Simulation summary

rev-vdW-DF2 gives the reaction CH3C(O)NCH2* + O* → CH3C(O)NCH* + OH* on Ru(0001) a TS C···H distance (bond cleavage) of 1.51 Å, a d<sub>TS</sub>(H-O), forming bond of 1.27 Å, a magnitude of the imaginary vibrational wavenumber at the saddle point, slab kept rigid of 1582 1/cm, a net adsorbate charge at the transition state from Bader analysis of -1.33 e and a change in forward activation energy on including zero-point energy of -0.17 eV.